First-principles data

Calculations on S at a subsurface interstitial site of Si-terminated C54-TiSi$_{2}$(111) (axes a < b < c, 1.5 S atoms/nm², most stable site 2.15 to 4.3 Å deep) with rev-vdW-DF2 (remark: the clean surface is partly reconstructed; metastable, as a structure with a displaced host atom lies over 1 eV lower) yield a frequency ν of the softest of the three localized S modes with the host held fixed of 256 cm⁻¹, a frequency ν of the second stiffest of the three localized S modes with the host held fixed of 273 cm⁻¹ and a highest of the three S normal-mode frequencies in a rigid host of 480 cm⁻¹.